With Boltzmann equation in r2SCAN, we obtain for BaY₂PdO₅ (#127) a Wigner coherence term as a fraction of the total lattice thermal conductivity at room temperature (r2SCAN, Boltzmann transport) of 16.13 %, a κL,max/κL,min at room temperature (r2SCAN, BTE) of 1.33, a lattice thermal conductivity along the least conductive direction at room temperature (BTE, r2SCAN) of 2.87 W/m-K, an average phonon linewidth-to-frequency ratio at room temperature from the Boltzmann transport equation with r2SCAN of 3.19 % and an average κL (r2SCAN, 300 K) of 3.18 W/m-K.
With r2SCAN+U, we obtain for K₂Fe₂O(BO₃)₂ (#150) a min ω_opt(Γ) of 38 cm-1.
With first-order quasi-harmonic phonons in HSE06 (with r2SCAN's k-mesh correction), we obtain for CaLaMgTaO₆ (#4) a V(300 K) from first-order QHA with HSE06 of 12.48 Å³ per atom and a degree of cancellation of the positive part of the thermal expansion by negative-γ phonon modes at room temperature with the HSE06 hybrid functional of 0.00 %.
With r2SCAN+rVV10, we obtain for FeSbSe (#14) an average volume per atom of 17.8 Å³ per atom.
Calculations on Zn2GeSiN4 (Pmn21) (temperature: 300) with GGA-PBEsol yield a c-axis lattice thermal conductivity at room temperature (BTE, PBEsol) of 62.37 W/m-K.
With r²SCAN, we obtain for the (001) surface of Sr3MgGeN4 (Pnna) an ionization energy of 2.60 eV.
Calculations on MnCr₂Se₂S₂ (#216) with HSE06 yield a computed min. direct gap of 2.03 eV.
Calculations on Gd3MgO (Pm-3m) with r2SCAN, Reuss's bound at 300 K yield a BR (300 K, r2SCAN) of 62.8 GPa.
With r2SCANh, we obtain for Cu2InBSe4 (I-42m) a computed energy gap of 0.76 eV.
Calculations on Sc2MgCu3 (P-3m1) with r²SCAN yield a shear elastic modulus of 43 GPa and a tensile modulus of 111 GPa.
With r²SCAN, we obtain for Ba₂MgCd₆ (#164) a shear elastic modulus of 10 GPa and a tensile modulus of 28 GPa.
Calculations on Mg3HgTe4 (P-43m) with strained cells' stresses (r2SCAN+rVV10) yield a longitudinal (P-wave) modulus fed into AMSET of 57 GPa.
With Boltzmann equation in r2SCAN+U, we obtain for CoCrO4 (Cmcm) (remark: without scattering by spins) a r2SCAN+U Boltzmann-transport phonon thermal conductivity anisotropy factor (highest/lowest direction) at room temperature of 1.44, a minimum over directions of the lattice thermal conductivity κl at room temperature from Boltzmann transport using r2SCAN with a Hubbard U correction of 7.40 W/m-K and a mean phonon thermal conductivity κph at room temperature calculated using r2SCAN with a Hubbard U correction of 8.53 W/m-K.
Calculations on NaTaN2 (R-3m) with r2SCAN+rVV10 with the gap of HSE06, with independent particles yield a largest principal refractive index in the long-wavelength limit of 2.90 and an E0 (Wemple-DiDomenico model) of 5.0 eV.
With phonons at Γ and the response to a field (r2SCAN), we obtain for Li₅BiS₄ (#71) a DC dielectric constant specified in the AMSET settings of 32.7 and a polar phonon effective energy ħω_eff of 37 meV.
Calculations on a (201)-oriented surface of Zr₂Co₂Pb (#127) with r²SCAN yield a workfunction of 3.92 eV.